{"compound": "hydrogen interstitial (H_i) in amorphous In-Hf oxide with In:Hf = 5:1", "system": "charge -1, with H bonded to In at 1.83 Å, In at 1.86 Å, Hf at 2.28 Å, and 2.39 Å from the nearest O", "method": "r2SCAN meta-GGA", "remark": "a learned potential made the glass; this method's wavenumbers just missed their lab check", "highest harmonic wavenumber of H [cm-1]": 1772, "Bader charge of H [e]": -0.49}
{"compound": "amorphous Ga-Zn oxide (Ga:Zn = 2:1)", "system": "O atom (bonded to 3 Ga; 2.76 Å from the defect) at an O vacancy holding two H (charge +2; as one H on metal and a hydroxyl; the missing O was bonded to 2 Ga and 2 Zn; nearest metals Ga at 1.7 Å, Ga at 2.3 Å, Zn at 2.4 Å, Zn at 2.5 Å and Ga at 3.5 Å)", "method": "LAK on r²SCAN geometries", "remark": "such values missed their lab check; a learned potential made the glass", "quadrupole coupling C_Q of ¹⁷O [MHz]": 2.51}
{"compound": "hydroxylated (0001) slab of wurtzite ZnO (bridging OH: 5.6 nm⁻²)", "system": "B atom (bonded to 3 F, and to O of the surface) of intact adsorbed BF3, coverage 0.92 per nm²", "method": "r²SCAN on r²SCAN+rVV10 geometries", "remark": "the slab has an unscreened polarization field; a bond of the surface opens", "Bader charge of B (ground state) [e]": 2.45, "Bader charge of B (with the core hole, counting its charge) [e]": 2.29, "adsorbate's gain of Bader electrons with the core hole (which overstates the charge transfer)": 0.48}
{"compound": "BP–MoSSe bilayer in AbA Ca stacking, with BP on the Se face of MoSSe (S-Mo-Se from the bottom)", "system": "sites lettered from the bottom, anions in capitals, strained to a common lattice", "method": "rev-vdW-DF2", "remark": "not checked against measurements", "valence band maximum relative to the vacuum above [eV]": -5.202, "conduction band minimum relative to the vacuum above [eV]": -4.389}
{"compound": "ordered Hf0.5Zr0.5O2", "space_group": "Pc, #7", "system": "lanthanum-vacancy pair (LaHf–VO), polar orthorhombic phase, Hf and Zr in alternate (001) planes, charge +1, on the O site with 2 Hf at 2.04 to 2.13 Å and 1 Zr at 2.17 Å, atom: O with 2 Zr at 2.11 to 2.24 Å, 1 Hf at 2.15 Å and 1 La at 2.44 Å, 2.4 Å from the defect", "method": "HSE06 ΔSCF on r²SCAN geometries", "remark": "such values missed their lab check", "core-level O 1s binding-energy shift (relative to the same site in the perfect crystal) [eV]": -0.30, "core-level O 1s binding-energy shift (relative to the mean over O's sites in the perfect crystal) [eV]": -0.06}
{"compound": "a Si dangling bond (backed by three Si) with P in place of the Si near the interface of Si2N2O on Si(001)", "system": "1.0 Å into the Si from interface 2", "method": "HISS", "remark": "one site in one model; shallow levels aren't counted", "stable charge across the gap of Si [e]": 0.00}
{"compound": "bare MgO(100) surface", "system": "ordered monolayer of the phosphonic acid C4H11O3P (R-PO(OH)2 → RPO3H* + H*, R = butyl, H* on a surface anion), 3.25 molecules per nm², 2 per cell", "method": "r²SCAN+rVV10 on rev-vdW-DF2 geometries", "remark": "this kind of calculation missed its lab check; such changes were mostly too negative", "change in work function on coating (the step in the vacuum level, with no band bending) [eV]": 1.09}
{"compound": "Co(acac)2 adsorbate on the Al/Co-terminated CoAl(110) slab", "system": "acac: acetylacetonate", "method": "rev-vdW-DF2", "remark": "this method missed its lab check; the program warned about an electronic state", "adsorption energy (negative if bound) [eV]": -3.23}
{"compound": "P-site-doped InP (F-43m) with 3.1×10²⁰ As atoms per cm³ (1.56% of that sublattice)", "system": "periodic array of neutral dopants, at the undoped r2SCAN+rVV10 lattice, no spin-orbit coupling", "method": "LAK on r²SCAN geometries", "remark": "not checked against measurements", "number of free carriers per dopant in the host's bands": 0.00}
{"compound": "a-In2O3", "system": "In atom (bonded to 5 O; to 6 O without the defect; 2.83 Å from the defect) at interstitial H (charge -1; as H on metal; nearest metals In at 2.0 Å, In at 2.1 Å, In at 2.4 Å, In at 2.8 Å and In at 3.3 Å)", "method": "r2SCAN meta-GGA", "remark": "such values missed their lab check, which had only other elements; a learned potential made the glass; usually not the lowest form at this charge", "quadrupole coupling C_Q of ¹¹⁵In [MHz]": 227, "field-gradient asymmetry η": 0.51}
{"compound": "bixbyite Sc2O3", "system": "substitutional tantalum impurity at the scandium site (TaSc), on the 24d site with 6 O neighbours at a mean 2.12 Å", "method": "r2SCAN meta-GGA", "remark": "the spin is unsure", "local moment on the Ta atom (charge -1, in its PAW sphere) [μB]": 0.50, "local moment on the Ta atom (charge -3, in its PAW sphere) [μB]": 0.47}
{"compound": "reaction 2 Ni(Me-amd)2(g) + 3 SiH2I2(g) → Ni2Si(s) + 2 SiI3N(C(CH3)(NCH3))(CH3)(g) + 2 HMe-amd(g) + 2 H2(g)", "system": "HMe-amd: N,N'-dimethylacetamidine, Me-amd: N,N'-dimethylacetamidinate", "method": "CCSD(T) with measured sublimation enthalpies and rev-vdW-DF2's formation energy of the solid", "reaction enthalpy at 298 K [eV]": -5.29}
{"compound": "bond-breaking step HCOOH* → HCOO* + H* on iodine-precovered molybdenum (321), 5.4 I nm⁻²", "system": "1.11 nm² cell", "method": "harmonic transition-state theory on rev-vdW-DF2", "remark": "this method missed its lab check on clean surfaces' barriers; any barrier to entering the layer is left out", "log10 of the reaction probability per collision from the gas (300 °C, if the layer doesn't block it)": -1.6}
{"compound": "c-Si", "system": "indium-nickel pair (In_Si–Ni_i), charge 0, spin 1/2, about Cs symmetry, nucleus: Si with 4 Si at 2.36 Å, 5.89 Å from the atom with the most spin, mean of 2 alike", "method": "HSE06 hybrid DFT", "remark": "the isotropic part lacks core polarization", "principal ²⁹Si hyperfine value (smallest in size) [MHz]": -12.7, "principal ²⁹Si hyperfine value (middle in size) [MHz]": -13.2, "principal ²⁹Si hyperfine value (largest in size) [MHz]": -20.0}
{"compound": "amorphous In-Ga-Zn oxide (In:Ga:Zn = 1:2:1)", "system": "O atom (bonded to 2 In and 1 Ga at 1.83 to 2.18 Å), defect-free, quenched sample 5", "method": "LAK on r²SCAN geometries", "remark": "such values missed their lab check; a learned potential made the glass", "quadrupole coupling C_Q of ¹⁷O [MHz]": 4.25}
{"compound": "CdTe", "space_group": "F-43m, #216", "system": "V_Cd defect at the 30° Shockley partial with Te core, Burgers vector 1/6⟨112⟩, line along ⟨110⟩, glide plane (111), lowest core structure found, one defect per 18.5 Å of line", "method": "HSE06 on r²SCAN geometries", "remark": "the same calculation in r2SCAN missed its lab check in Si", "binding energy to the dislocation (positive if they attract, Fermi level 57% of the way up the gap, charge 0 at the core and -2 in the bulk) [eV]": 0.89, "binding energy to the dislocation (positive if they attract, charge 0) [eV]": 1.53, "binding energy to the dislocation (positive if they attract, charge -2) [eV]": -0.36}
{"compound": "initially bare Si0.5Ge0.5(100), with buckled dimers (p(2×2)), after adsorbing 13.1 Br per nm²", "system": "removal of one surface atom as GeBr2(g), 1.23 nm² cell", "method": "rev-vdW-DF2//r²SCAN+rVV10", "remark": "not checked against measurements; a rebuilt layer, which a real surface needn't reach; an upper bound; one random arrangement of the alloy", "removal energy (at the easiest site found, with any ligands taken from the surface) [eV]": 0.90}
{"compound": "unsupported (001) nanosheet comprising 6 cationic layers of orthorhombic Pca21-HfO2", "system": "polar axis c, 1×2 cell, with 2 × (OH⁻ added on the positive face and H⁺ added on the negative face), doped with 1 Ta for Hf and 1 N for O per 52 Å² cell, dopants in the outermost cation layer at the polarization's negative face", "method": "r²SCAN+rVV10", "remark": "not checked against measurements; sensitive to the arrangement of H", "change on doping in the vacuum-level step (polarization's positive face minus polarization's negative face) [eV]": -1.15}
{"compound": "2H-MoS2", "space_group": "P63/mmc", "system": "O on S's site next to Ti on Mo's site, 2H polytype, at the measured lattice, charge -2, Cs symmetry, local vibrational mode: the 3rd highest of 3, mostly of atoms other than the defect's O, in a phonon gap", "method": "RPBE", "remark": "its lab check passed, but had no case like this", "harmonic wavenumber [cm-1]": 254}
{"compound": "OH-terminated amorphous InGaZnO4 (6.9 OH nm⁻²)", "system": "reaction O-H* + GaEt3 → O-GaEt2* + C2H6 (first ligand exchange), 1.16 nm² cell", "method": "r²SCAN+rVV10", "remark": "not checked against measurements; one patch of a glass that a learned potential made", "adsorption energy before reaction (negative if bound) [eV]": -1.58, "reaction energy (from the separated reactants to the separated products) [eV]": -2.32, "reaction energy (from the separated reactants to the separated products, at the best site found) [eV]": -2.37, "reaction energy (from the separated reactants to the adsorbed products, before desorption) [eV]": -2.66, "desorption energy of the gaseous product [eV]": 0.35}
{"compound": "theta-Al2O3", "space_group": "C2/m", "system": "Zr migration by the interstitial mechanism, path: the lowest for long-range travel along one line, charge +2", "method": "HSE06 hybrid DFT", "remark": "a rival form or path lies close; not checked against measurements", "migration volume (positive if pressure raises the barrier) [Å³]": -2.3, "slope of the migration barrier with tensile biaxial strain in the (001) plane [meV/%]": 206, "slope of the migration barrier with tensile strain under uniaxial stress along [100] [meV/%]": 36}
{"compound": "tetragonal SrTiO3(001) (TiO2 termination), clean at the outset, carrying 7.4 adsorbed HF per nm²", "system": "removal of one surface atom as TiF4(g), 1.21 nm² cell", "method": "rev-vdW-DF2//r²SCAN+rVV10", "remark": "not checked against measurements; a rebuilt layer, which a real surface needn't reach; an upper bound", "removal energy (at the easiest site found, with any ligands taken from the surface) [eV]": 5.05}
{"compound": "substitutional boron on the carbon site in the vicinity of the polar-face 4H-SiC/SiO2 interface", "system": "1.3 Å into the 4H-SiC from interface 1, the Si face, (0001), of 4H-SiC against SiO2, at a site bonded to 4 Si", "method": "HSE06 hybrid DFT", "remark": "one site in one model; this method missed its lab check", "transition level above valence band of 4H-SiC (0/-1) [eV]": 0.67, "transition level below conduction band of 4H-SiC (0/-1) [eV]": 2.47, "transition level above valence band of amorphous SiO2 (0/-1) [eV]": 2.83, "transition level below conduction band of amorphous SiO2 (0/-1) [eV]": 4.64}
{"compound": "electron-impact ionization of gaseous TiCl4(py) releasing the atomic ion Cl⁺ and leaving neutral TiCl3(py), with 2 outgoing electrons", "system": "py: pyridine", "method": "PBE0-D3(BJ)//ωB97X-D3(BJ)", "remark": "not checked against measurements", "thermochemical threshold energy at 0 K [eV]": 15.98}
{"compound": "second intermediate in the aqueous cleavage of the Zn-O bond of Zn(OH)(H2O)2-OSn(OH)3 (a cluster model of an oxide of In, Ga, Zn or Sn, such as IGZO or ITO) by HF with H3O⁺", "system": "3 further explicit waters, etchant at 1 mol/L, its parts already together, a path on which the metal first binds the new group; at this point: with the bond whole and a new group other than water on the metal", "method": "ωB97M-V/SMD//B3LYP-D4", "Zn-F Wiberg bond order (new bond)": 0.14}
{"compound": "wurtzite GaN", "system": "fluorine-manganese pair (FN–MnGa), charge +2, spin 2, about Cs symmetry, nucleus: Ga with 4 N at 1.94 to 1.98 Å, 3.14 Å from the atom with the most spin, mean of 2 alike", "method": "PBEsol on HSE06 geometries", "quadrupole coupling eQVzz/h of ⁶⁹Ga [MHz]": 10.0, "net spin on the atom (in its Voronoi cell) [electrons]": 0.012}
{"compound": "initially clean Al(111) with 7.3 F atoms added per nm²", "system": "recoil ejection of AlF from the surface, kick along the outward normal to the group AlF as a whole with ligands that it shared with its neighbours, which has 7 Al-Al and 1 F-Al bonds to the surface and whose Al lies 4.69 Å below the highest atom, 0.83 nm² cell at 0 K, one trajectory after a recoil of 5.364 eV", "method": "r²SCAN molecular dynamics", "force pulling the AlF back (at 126.13 fs) [eV/Å]": 0.58, "force pulling the AlF back (at 168.63 fs) [eV/Å]": 0.26, "force pulling the AlF back (at 224.2 fs) [eV/Å]": 0.05, "force pulling the AlF back (at 289.58 fs) [eV/Å]": 0.01, "force pulling the AlF back (at 358.23 fs) [eV/Å]": 0.03}
{"compound": "monoclinic ZrO2", "space_group": "P21/c", "system": "C on O's site next to Ga on Zr's site, charge 0, spin 1/2, on the O site with 3 Zr at a mean 2.09 Å, about C1 symmetry, nucleus: C with 1 O at 1.43 Å, 1 Ga at 1.92 Å and 2 Zr at 2.21 to 2.76 Å, part of the defect and with the most spin", "method": "PBEsol on HSE06 geometries", "remark": "this charge is never the stable one", "isotropic ¹³C hyperfine coupling a [MHz]": 77.6, "axial ¹³C hyperfine coupling b (A∥ = a + 2b) [MHz]": 60.4, "net spin on the atom (in its Voronoi cell) [electrons]": 0.661}
{"compound": "the reaction CH2CHCH2* → CH2CHCH* + H* on Al/Cu-terminated θ-CuAl2(101)", "method": "harmonic transition-state theory on rev-vdW-DF2", "remark": "this method missed its lab check on barriers", "log10 of the backward rate constant in s⁻¹ (300 °C, per site at unit coverages)": 4.6}
{"compound": "hydroxylated α-cristobalite SiO2(101) (single silanols, 4.9 OH/nm²)", "system": "band of the antisymmetric C-H stretch of CH3 bonded to N (the highest in wavenumber of 3 such; 3 modes per cell) at the reacting site after the step Hf-O-H* + SiH(NMe2)3 → Hf-O-SiH(NMe2)2* + HNMe2 (earlier: HfCl4 binds at O-H and loses Cl as HCl, then H2O replaces the grafted group's Cl with OH, releasing HCl (three times)), 1.6 nm² cell", "method": "rev-vdW-DF2", "remark": "not checked against measurements; the product may have lower forms", "infrared intensity (per cell, field normal to the surface) [km/mol]": 3.4}
{"compound": "m-HfO2", "system": "vacancy-vacancy pair (VO–VO), on the O site with 4 Hf neighbours at a mean 2.20 Å and the O site with 3 Hf neighbours at a mean 2.08 Å, net spin 0 μB at charge +2 and 1 μB at charge +1, in a metastable form at charge +2", "method": "HISS", "remark": "the pair isn't bound at some charges; such barriers missed their lab check, and real ones can be far lower", "classical capture barrier from the configuration-coordinate curves (electron capture at charge +2) [eV]": 0.68, "Marcus capture barrier (electron capture at charge +2) [eV]": 0.61}
{"compound": "amorphous Ga-Zn oxide (Ga:Zn = 1:1)", "system": "O atom (bonded to 1 Ga and 2 Zn; 3.87 Å from the defect) at interstitial H (charge -1; as a hydroxyl; nearest metals Ga at 2.4 Å, Zn at 2.5 Å, Zn at 2.5 Å, Ga at 2.8 Å and Ga at 3.0 Å)", "method": "r2SCAN meta-GGA", "remark": "not checked against measurements; a learned potential made the glass; metals trap two of the electrons; without the cell's charged background, about 0.2 eV higher per unit of positive charge; with the core hole its sign may differ", "initial-state O 1s binding-energy shift (relative to its element's mean in the defect-free film) [eV]": -0.20, "initial-state O 1s binding-energy shift (relative to the same atom without the defect) [eV]": -0.18}